Crystal  Symmetry  System  Theory  Remark  Result
MgIn2  C2/c  (001) surface, 20.6 Å film  r2SCAN meta-GGA  -  average distance from each atom to its closest neighbor 3.165 Å; z_max − z_min of the slab's atomic positions 18.51 Å; shortest interatomic distance 3.119 Å
Hf2Zr2CN  Cmmm  (100) surface, 3.8 Å film  r2SCAN meta-GGA  -  average distance from each atom to its closest neighbor 2.224 Å; z_max − z_min of the slab's atomic positions 2.880 Å; shortest interatomic distance 2.202 Å
(110)-oriented MgRuIrSn surface  F-43m  6.7 Å film  r2SCAN meta-GGA  -  average distance from each atom to its closest neighbor 2.661 Å; z_max − z_min of the slab's atomic positions 4.670 Å; shortest interatomic distance 2.582 Å
(100)-oriented Zr2Co2Sn surface  Cmmm  3.9 Å film  r2SCAN meta-GGA  -  average distance from each atom to its closest neighbor 2.463 Å; z_max − z_min of the slab's atomic positions 1.921 Å; shortest interatomic distance 2.439 Å
(100)-oriented ZnVO3 surface  Pnma  5.1 Å film  r2SCAN meta-GGA  -  average distance from each atom to its closest neighbor 1.803 Å; z_max − z_min of the slab's atomic positions 4.574 Å; shortest interatomic distance 1.695 Å
Y3PdZn3Si2  P-62m  (10-10) surface, 11.7 Å film  r2SCAN meta-GGA  -  average distance from each atom to its closest neighbor 2.685 Å; z_max − z_min of the slab's atomic positions 10.71 Å; shortest interatomic distance 2.587 Å
(100)-oriented Sr2Ag2Ga surface  C2/c  20.0 Å film  r2SCAN meta-GGA  -  average distance from each atom to its closest neighbor 2.938 Å; z_max − z_min of the slab's atomic positions 18.37 Å; shortest interatomic distance 2.678 Å
AgCuF6  R-3  (11-20) surface, 5.2 Å film  DFT (PBEsol)  -  average distance from each atom to its closest neighbor 1.819 Å; z_max − z_min of the slab's atomic positions 5.118 Å; shortest interatomic distance 1.719 Å
(10-10)-oriented Mg3Y3Au2Ga surface  P-62m  13.1 Å film  r2SCAN meta-GGA  -  average distance from each atom to its closest neighbor 2.863 Å; z_max − z_min of the slab's atomic positions 11.67 Å; shortest interatomic distance 2.750 Å
(110)-oriented Fe2IrAl3 surface  P4/mmm  4.1 Å film  DFT (PBEsol)  -  average distance from each atom to its closest neighbor 2.496 Å; z_max − z_min of the slab's atomic positions 2.812 Å; shortest interatomic distance 2.492 Å
(100)-oriented SrFeRhAs2 surface  I-4m2  6.0 Å film  r2SCAN meta-GGA  -  average distance from each atom to its closest neighbor 2.538 Å; z_max − z_min of the slab's atomic positions 4.287 Å; shortest interatomic distance 2.314 Å
(110)-oriented Au2AgZn surface  P4/mmm  8.3 Å film  r2SCAN meta-GGA  -  average distance from each atom to its closest neighbor 2.690 Å; z_max − z_min of the slab's atomic positions 6.724 Å; shortest interatomic distance 2.623 Å
(11-20)-oriented U2SbN2 surface  P-3m1  7.6 Å film  DFT (PBEsol)  -  average distance from each atom to its closest neighbor 2.335 Å; z_max − z_min of the slab's atomic positions 6.088 Å; shortest interatomic distance 2.125 Å
(110)-oriented AgCuIn2Bi2 surface  F222  9.7 Å film  r2SCAN meta-GGA  -  average distance from each atom to its closest neighbor 2.777 Å; z_max − z_min of the slab's atomic positions 9.260 Å; shortest interatomic distance 2.702 Å
(110)-oriented Y3Cu surface  P4/mmm  7.3 Å film  r2SCAN meta-GGA  -  average distance from each atom to its closest neighbor 3.026 Å; z_max − z_min of the slab's atomic positions 4.758 Å; shortest interatomic distance 2.878 Å
(11-20)-oriented HgGa4P4Se surface  R3m  7.8 Å film  HSE06 hybrid DFT  -  average distance from each atom to its closest neighbor 2.356 Å; z_max − z_min of the slab's atomic positions 6.918 Å; shortest interatomic distance 2.322 Å
Pd3Cu  P63/mmc  (0001) surface, 8.9 Å film  r2SCAN meta-GGA  -  average distance from each atom to its closest neighbor 2.676 Å; z_max − z_min of the slab's atomic positions 6.704 Å; shortest interatomic distance 2.666 Å
(10-10)-oriented Sc6RhAs2 surface  P-62m  6.3 Å film  r2SCAN meta-GGA  -  average distance from each atom to its closest neighbor 2.669 Å; z_max − z_min of the slab's atomic positions 4.821 Å; shortest interatomic distance 2.645 Å
NaTl2AlF6  Fm-3m  (110) surface, 11.7 Å film  HSE06 hybrid DFT  -  average distance from each atom to its closest neighbor 2.062 Å; z_max − z_min of the slab's atomic positions 11.21 Å; shortest interatomic distance 1.790 Å
SrPdZnSn2  -  film, in (100) orientation,, about 9 Å thick (on the ordered crystal's own axes), with Au for the outermost Pd  DFT (PBEsol)  -  average distance from each atom to its closest neighbor 2.810 Å; separation of the outermost nuclei along the surface normal 7.287 Å; first-neighbor distance from a substitutional site to the film's host atoms 2.703 Å
TaNb2  Cmmm  (010) surface, 6.9 Å film  r2SCAN meta-GGA  -  average distance from each atom to its closest neighbor 2.801 Å; z_max − z_min of the slab's atomic positions 4.588 Å; shortest interatomic distance 2.774 Å
(110)-oriented Ti3Ni2 surface  P4/mmm  6.3 Å film  r2SCAN meta-GGA  -  average distance from each atom to its closest neighbor 2.498 Å; z_max − z_min of the slab's atomic positions 4.440 Å; shortest interatomic distance 2.383 Å
(11-20)-oriented Co2Ni2InSb surface  P-6m2  6.4 Å film  DFT (PBEsol)  not the ground state  average distance from each atom to its closest neighbor 2.506 Å; z_max − z_min of the slab's atomic positions 4.931 Å; shortest interatomic distance 2.401 Å
PdAgSn2  -  film, in (11-20) orientation,, about 10 Å thick, with Bi for the outermost Sn  DFT (PBEsol)  -  average distance from each atom to its closest neighbor 2.709 Å; separation of the outermost nuclei along the surface normal 8.703 Å; first-neighbor distance from a substitutional site to the film's host atoms 2.759 Å